{"formula": "YCo4P3", "sg": "P4/mmm", "xc": "r²SCAN", "remark": "the magnetic order is undecided", "maximum local magnetic moment [μB]": 0.44, "saturation magnetization [T]": 0.00, "magnitude of the spin polarisation P at the Fermi energy [%]": 0.0, "magnetic energy difference ΔE = E_other − EFM (lowest-energy other order) [meV per magnetic atom]": -2}